Crystal; Symmetry; Theory; Formation energy from the elements [eV per atom]
FeSi3; #11; r2SCAN meta-GGA; -0.09